First-principles data

crystal & symmetry & case & theory & calculated E_gap [eV] \\
\hline
AuNi3Sn3 & Cm & (010) surface, 8.0 Å film & HSE & 0.00 \\
MgSc2Ir & - & (110) film, about 9 Å thick (on the ordered crystal's own axes), with Ru for the outermost Ir & HISS & 0.00 \\
(11-20) As1 Bi2 Se1 surface & R-3m & 10.2 Å thin film & GGA-PBEsol & 0.00 \\
(100) ordered LaP0.8Sb0.2 surface & C2/m & 6.2 Å thin film & r²SCAN & 0.00 \\
PdIn2 & Fddd & - & WC & 0.00 \\
ordered Ga0.2Al0.8N & Imm2 & - & r²SCAN & 3.74 \\
As2 Ba3 Sb1 & P-62m & - & r2SCANh & 0.89 \\
(100) Nb1 Ru5 surface & Cmmm & 7.6 Å thin film & r2SCAN+rVV10 & 0.00 \\